We ran LAK on Zr5Sn3P (P63/mcm) (r2SCAN structure) and found that its ballistic-limit conductance per cross-sectional area, current crossing the (0001) plane is 0.362 ×10¹⁵ S/m², its ballistic-limit conductance per cross-sectional area, current crossing the (10-10) plane is 0.244 ×10¹⁵ S/m², its ballistic-limit conductance per cross-sectional area, current crossing the (11-20) plane is 0.248 ×10¹⁵ S/m² and its ballistic-limit conductance per cross-sectional area, current crossing the (10-11) plane is 0.335 ×10¹⁵ S/m².